First-principles data

A N–F defect pair (N_O–F_i) in monoclinic zirconia (P21/c) was studied in hybrid DFT (HSE06) (remark: N_O–F_i(+6) can rearrange into a lower defect; the host may rearrange around N_O–F_i(+6); N_O–F_i(+6) may not be converged; N_O–F_i can rearrange into a lower defect; F_i(+1) can rearrange into a lower defect; F_i can rearrange into a lower defect), where its binding energy (positive if they attract) (N_O(+5) + F_i(+1) → N_O–F_i(+6)) equals 1.60 eV.
Within PBE0, a Sc–Ti defect pair (Sc_Hf–Ti_Hf) in HZO (Pc) (an ordered alloy) is found to have a binding energy (positive if they attract) (Sc_Hf(0) + Ti_Hf(0) → Sc_Hf–Ti_Hf(0)) of 0.14 eV, a binding energy (positive if they attract) (Sc_Hf(-1) + Ti_Hf(0) → Sc_Hf–Ti_Hf(-1)) of 0.08 eV, a binding energy (positive if they attract) (Sc_Hf(-1) + Ti_Hf(-1) → Sc_Hf–Ti_Hf(-2)) of -0.12 eV and a binding energy (positive if they attract) (Sc_Hf(-1) + Ti_Hf(-2) → Sc_Hf–Ti_Hf(-3)) of -0.26 eV.
Within hybrid DFT (HSE06), a Cl–Fe defect pair (Cl_O–Fe_Ga) in monoclinic gallium oxide is found to have a binding energy (positive if they attract) (Cl_O(+1) + Fe_Ga(0) → Cl_O–Fe_Ga(+1)) of 0.03 eV and a binding energy (positive if they attract) (Cl_O(+1) + Fe_Ga(-1) → Cl_O–Fe_Ga(0)) of 0.79 eV.
A Sn–F defect pair (Sn_In–F_i) in IGZO (P2/m) (an ordered alloy) was studied in PBE0 (remark: Sn_In–F_i(0) is lower with its parts further apart; Sn_In–F_i can rearrange into a lower defect; F_i can rearrange into a lower defect), where its binding energy (positive if they attract) (Sn_In(+1) + F_i(-1) → Sn_In–F_i(0)) equals 0.20 eV.
Within hybrid DFT (HSE06), an Al–F defect pair (Al_Hf–F_i) in monoclinic hafnium oxide (remark: Al_Hf–F_i can rearrange into a lower defect; F_i can rearrange into a lower defect) is found to have a binding energy (positive if they attract) (Al_Hf(-1) + F_i(-1) → Al_Hf–F_i(-2)) of 0.08 eV.
A S–Sn defect pair (S_O–Sn_Si) in α-quartz silica (P3221) was studied in DFT (r2SCAN), where its binding energy (positive if they attract) (S_O(+1) + Sn_Si(0) → S_O–Sn_Si(+1)) equals 0.66 eV and its binding energy (positive if they attract) (S_O(0) + Sn_Si(0) → S_O–Sn_Si(0)) equals 0.84 eV.
The complex formed by P on the C site and vanadium on the Si site in 4H-silicon carbide was studied in hybrid DFT (HSE06), where its binding energy (positive if they attract) (Fermi level at the valence band's top) equals 0.28 eV, its binding energy (positive if they attract) (Fermi level at mid-gap) equals 0.76 eV, its binding energy (positive if they attract) (Fermi level at the conduction band's bottom) equals 1.15 eV and its binding energy (positive if they attract) (between neutral defects) equals 2.33 eV.
A C–Ga defect pair (C_As–Ga_As) in zinc-blende gallium arsenide (F-43m) was studied in hybrid DFT (HSE06), where its binding energy (positive if they attract) (C_As(-1) + Ga_As(+1) + h⁺ → C_As–Ga_As(+1)) equals 0.54 eV, its binding energy (positive if they attract) (C_As(-1) + Ga_As(+1) → C_As–Ga_As(0)) equals 0.39 eV, its binding energy (positive if they attract) (C_As(-1) + Ga_As(0) → C_As–Ga_As(-1)) equals 0.26 eV, its binding energy (positive if they attract) (C_As(-1) + Ga_As(-1) → C_As–Ga_As(-2)) equals -0.10 eV and its binding energy (positive if they attract) (C_As(-1) + Ga_As(-2) → C_As–Ga_As(-3)) equals -0.47 eV.
Within hybrid DFT (HSE06), a Be–F defect pair (Be_Ga–F_N) in alpha-gallium nitride is found to have a binding energy (positive if they attract) (Fermi level at the valence band's top) of 1.39 eV, a binding energy (positive if they attract) (Fermi level at mid-gap) of 1.79 eV, a binding energy (positive if they attract) (Fermi level at the conduction band's bottom) of 1.01 eV and a binding energy (positive if they attract) (between neutral defects) of 3.55 eV.
A B–O defect pair (B_Al–O_N) in wurtzite aluminum nitride was studied in hybrid DFT (HSE06), where its binding energy (positive if they attract) (Fermi level at the valence band's top) equals 0.31 eV, its binding energy (positive if they attract) (Fermi level at mid-gap) equals 0.85 eV, its binding energy (positive if they attract) (Fermi level at the conduction band's bottom) equals 1.32 eV and its binding energy (positive if they attract) (between neutral defects) equals 1.41 eV.
Within hybrid DFT (HSE06), Ag on Zn's site next to a vacancy of O in wurtzite ZnO (P63mc) is found to have a binding energy (positive if they attract) (Ag_Zn(0) + v_O(+2) → Ag_Zn–v_O(+2)) of 0.86 eV, a binding energy (positive if they attract) (Ag_Zn(-1) + v_O(+2) → Ag_Zn–v_O(+1)) of 1.75 eV and a binding energy (positive if they attract) (Ag_Zn(-1) + v_O(0) → Ag_Zn–v_O(-1)) of 1.73 eV.
Within hybrid DFT (HSE06), a N–P defect pair (N_Ge–P_Ge) in diamond-cubic germanium (Fd-3m) is found to have a binding energy (positive if they attract) (Fermi level at the valence band's top) of 0.44 eV, a binding energy (positive if they attract) (Fermi level at mid-gap) of 1.12 eV, a binding energy (positive if they attract) (Fermi level at the conduction band's bottom) of 1.12 eV and a binding energy (positive if they attract) (between neutral defects) of 1.49 eV.
C on B's site next to a vacancy of B in BN (F-43m) was studied in DFT (r2SCAN) (remark: v_B(-3) may not be converged), where its binding energy (positive if they attract) (C_B(+1) + v_B(-3) → C_B–v_B(-2)) equals 2.34 eV.
Within hybrid DFT (HSE06), N on O's site next to interstitial H in hexagonal La2O3 (P-3m1) is found to have a binding energy (positive if they attract) (N_O(-1) + H_i(+1) → N_O–H_i(0)) of 1.48 eV and a binding energy (positive if they attract) (N_O(-1) + H_i(-1) → N_O–H_i(-2)) of -0.05 eV.
A Hf–O defect pair (Hf_Si–O_N) in beta-silicon nitride was studied in PBE0, where its binding energy (positive if they attract) (Hf_Si(0) + O_N(+1) → Hf_Si–O_N(+1)) equals 0.71 eV.
A N–Sr defect pair (N_O–Sr_La) in rhombohedral lanthanum aluminate was studied in DFT (r2SCAN) (remark: the host may rearrange around N_O–Sr_La(+1); the host may rearrange around N_O(+2)), where its binding energy (positive if they attract) (N_O(+2) + Sr_La(-1) → N_O–Sr_La(+1)) equals 0.43 eV.
A S–Zn defect pair (S_Si–Zn_Si) in diamond cubic silicon (Fd-3m) was studied in DFT (r2SCAN), where its binding energy (positive if they attract) (S_Si(+2) + Zn_Si(-1) → S_Si–Zn_Si(+1)) equals 2.00 eV and its binding energy (positive if they attract) (S_Si(+1) + Zn_Si(-1) → S_Si–Zn_Si(0)) equals 2.29 eV.
A vacancy–H defect pair (V_Ge–H_i) in zinc-blende SiGe (an ordered alloy) was studied in hybrid DFT (HSE06) (remark: v_Ge–H_i(0) can rearrange into a lower defect; v_Ge(-1) can rearrange into a lower defect), where its binding energy (positive if they attract) (v_Ge(-1) + H_i(+1) → v_Ge–H_i(0)) equals 2.29 eV.
A Ga–Ga defect pair (Ga_Cd–Ga_Cd) in zinc-blende cadmium telluride was studied in hybrid DFT (HSE06), where its binding energy (positive if they attract) (Ga_Cd(+1) + Ga_Cd(+1) → Ga_Cd–Ga_Cd(+2)) equals -0.33 eV and its binding energy (positive if they attract) (Ga_Cd(+1) + Ga_Cd(+1) + 2 e⁻ → Ga_Cd–Ga_Cd(0)) equals 0.03 eV.
F on O's site next to N on O's site in HfSiO4 (I41/amd) was studied in DFT (r2SCAN) (remark: the host may rearrange around F_O–N_O(-2); the host may rearrange around F_O(-1)), where its binding energy (positive if they attract) (F_O(-1) + N_O(-1) → F_O–N_O(-2)) equals -0.18 eV.
A B–Ti defect pair (B_Mg–Ti_Mg) in rock-salt magnesium oxide was studied in DFT (r2SCAN) (remark: B_Mg–Ti_Mg can rearrange into a lower defect), where its binding energy (positive if they attract) (B_Mg(+1) + Ti_Mg(+2) → B_Mg–Ti_Mg(+3)) equals 0.09 eV, its binding energy (positive if they attract) (B_Mg(+1) + Ti_Mg(+1) → B_Mg–Ti_Mg(+2)) equals 0.14 eV, its binding energy (positive if they attract) (B_Mg(+1) + Ti_Mg(0) → B_Mg–Ti_Mg(+1)) equals 0.22 eV, its binding energy (positive if they attract) (B_Mg(0) + Ti_Mg(0) → B_Mg–Ti_Mg(0)) equals 0.18 eV and its binding energy (positive if they attract) (B_Mg(-1) + Ti_Mg(0) → B_Mg–Ti_Mg(-1)) equals 0.86 eV.
A C–vacancy defect pair (C_As–V_Al) in zinc-blende aluminum arsenide (F-43m) was studied in hybrid DFT (HSE06) (remark: C_As–v_Al(0) can rearrange into a lower defect; C_As–v_Al can rearrange into a lower defect; v_Al can rearrange into a lower defect), where its binding energy (positive if they attract) (between neutral defects) equals 0.10 eV.
Within PBE0, a C–Y defect pair (C_Al–Y_Al) in alpha-alumina is found to have a binding energy (positive if they attract) (C_Al(+2) + Y_Al(0) → C_Al–Y_Al(+2)) of 0.70 eV, a binding energy (positive if they attract) (C_Al(+1) + Y_Al(0) → C_Al–Y_Al(+1)) of 0.51 eV, a binding energy (positive if they attract) (C_Al(0) + Y_Al(0) → C_Al–Y_Al(0)) of 0.58 eV and a binding energy (positive if they attract) (C_Al(-1) + Y_Al(0) → C_Al–Y_Al(-1)) of 0.72 eV.